Computed values

crystal & system & functional & remark & apparent activation barrier, referenced to the gas-phase reactant [eV] \\
\hline
the reaction Rh(C2H4)2(Cp)* → Rh(C2H4)(Cp)* + C2H4* on Rh(111) precovered with 5.1 O per nm² & 1.57 nm² cell & RPBE//rev-vdW-DF2 & any barrier to entering the layer is left out; only an estimate, as no saddle converged & 1.78 \\
Al(CH$_{3}$)$_{3}$* → Al(CH$_{3}$)$_{2}$* + CH$_{3}$* on Mo(110) precovered with 6.2 O atoms/nm² & A = 1.12 nm² & r2SCAN+rVV10//rev-vdW-DF2 & the same calculation in rev-vdW-DF2 missed its lab check on clean surfaces' barriers & -1.55 \\
bond-breaking step HCHO* → CH$_{2}$* + oxygen adatom on ruthenium (0001) with a preadsorbed CH$_{2}$CHCH$_{2}$ density of 2.9 nm⁻² & A = 1.02 nm² & r2SCAN+rVV10//rev-vdW-DF2 & the same calculation in rev-vdW-DF2 missed its lab check on clean surfaces' barriers; any barrier to entering the layer is left out & -0.70 \\